Simulation summary

crystal & symmetry & case & method & result \\
\hline
LaAlRu intermetallic & Imma & +2.25% biaxial strain in the (001) plane & LAK & DOS within ~0.2 eV of E_F 0.569 states/eV per atom \\
TaTi3Si4 & Pmmm & +1.6% uniaxial strain along [100], other dimensions held & GGA-PBEsol & DOS within ~0.2 eV of E_F 0.593 states/eV per atom; strain energy 2.806 meV per atom; uniaxial stress σ (positive in tension) 3.818 GPa \\